Formula & System & Theory & Remark & Passivation reaction energy (negative if exothermic) exchanging atoms with F2 molecules (Fermi level at mid-gap of Si0.75Ge0.25) [eV] & Passivation reaction energy (negative if exothermic) from 2 HF, releasing H2 (Fermi level at mid-gap of Si0.75Ge0.25) [eV] \\
\hline
O vacancy with added 2 F near the interface of SiO2 on Si0.75Ge0.25(001) strained to Si & 0.4 Å into the amorphous SiO2 from interface 1 & HISS & one site in one model; not checked against measurements & -8.88 & -2.80 \\